GaAlAs2 (space group P3m1), +3.6% uniaxial strain parallel to [0001] by DFT-PBEsol → lowest optical phonon at the zone centre (negative if imaginary) 65.20 cm⁻¹, mean lattice thermal conductivity at 300 K 29.72 W/(m K), lattice thermal conductivity across the c axis at 300 K 32.31 W/(m K), lattice thermal conductivity along the c axis at 300 K 24.54 W/(m K), mean lattice thermal conductivity at 300 K with a single isotope of each element 30.14 W/(m K); vs lab value: unstrained Al0.5Ga0.5As (alloy, F-43m): thermal conductivity 11 W/(m K) (alloy)